DFT (PBEsol) gives HfPdNiAl (space group P6₃mc) a frequency of the lowest Γ-point optical mode (negative values denote imaginary frequencies) of 89.56 cm-1. DFT (PBEsol) gives Ti₂Ta₂C₃ (space group C2/m) a frequency of the lowest Γ-point optical mode (negative values denote imaginary frequencies) of 146.7 cm-1. DFT (PBEsol) predicts that Hf₂Ti₄In₃ (space group C2/m) has a frequency of the lowest Γ-point optical mode (negative values denote imaginary frequencies) of 56.34 cm-1. MACE-MPA-0 (machine-learned potential) predicts that ScTiCo₂ (space group Fm3̄m) has a frequency of the lowest Γ-point optical mode (negative values denote imaginary frequencies) of 174.9 cm-1. PET-OMat-S (machine-learned potential) predicts that ZrTa₂SiC₄ (space group P3m1) has a frequency of the lowest Γ-point optical mode (negative values denote imaginary frequencies) of 55.66 cm-1. PET-OMat-S (machine-learned potential) predicts that Sc₄PdNi₂Zn (space group R3̄m) has a frequency of the lowest Γ-point optical mode (negative values denote imaginary frequencies) of 72.34 cm-1. PET-MAD-S 1.6 (machine-learned potential) predicts that Au₂Ag₃In₂ (space group C2/m) has a frequency of the lowest Γ-point optical mode (negative values denote imaginary frequencies) of 43.38 cm-1. PET-OMAD-S (machine-learned potential) predicts that CsRbAuCl (space group R3m) has a frequency of the lowest Γ-point optical mode (negative values denote imaginary frequencies) of 44.95 cm-1. DFT (PBEsol) predicts that Pd₈AuSn₂ (space group C2/m) has a frequency of the lowest Γ-point optical mode (negative values denote imaginary frequencies) of 72.43 cm-1. DFT (PBEsol) gives LaZnPS (space group R3̄m) a frequency of the lowest Γ-point optical mode (negative values denote imaginary frequencies) of 58.21 cm-1. DFT (PBEsol) predicts that Nb₄NiInC₂ (space group P6̄m2) has a frequency of the lowest Γ-point optical mode (negative values denote imaginary frequencies) of 57.08 cm-1. DFT (PBEsol) gives YCuOSe (space group P4/nmm) a frequency of the lowest Γ-point optical mode (negative values denote imaginary frequencies) of 62.65 cm-1.